compound, space group, case, functional, remark, result
otherwise H-passivated (110) surface of Si, -, "band of the antisymmetric stretch of H bonded to two Si (one mode per cell) at the reacting site after the step SiH2Cl* → SiH* + HCl(g) (at two bonded surface atoms (Ge-SiH2Cl and Ge-H)), slab model with a cell area of 1.3 nm²", rev-vdW-DF2, the product may have lower forms, harmonic frequency 1553 cm-1
α-quartz SiO2, P3221, "Sn on Si's site next to interstitial O, charge 0, C1 symmetry, local vibrational mode: the only one, in a phonon gap", PBEsol at r2SCAN's lattice, "its lab check passed, but had no case like this", harmonic vibrational frequency 918 cm-1